Q: What does r²SCAN give for a Ga atom (neighbours O at 1.78, 1.89 and 1.90 Å; H at 1.58 Å; nearest metal Zn at 3.07 Å; 1.58 Å from the defect) at an O vacancy holding one H (charge -1; as H on metal; the missing O was bonded to 1 In, 2 Ga and 1 Zn; nearest metals Ga at 1.8 Å, In at 2.5 Å, Ga at 2.5 Å, Zn at 2.7 Å and Zn at 2.9 Å) in low-density amorphous InGaZnO$_{4}$ (5.53 g/cm³) (remark: such values missed their lab check; a learned potential made the glass; it may ionize in a larger cell; metals trap two of the electrons, and in HSE06 such forms are almost never as stable as charge +1; includes a lasting rearrangement of the glass)?
A: The quadrupole coupling C_Q of ⁷¹Ga is -25.4 MHz and the field-gradient asymmetry η is 0.34.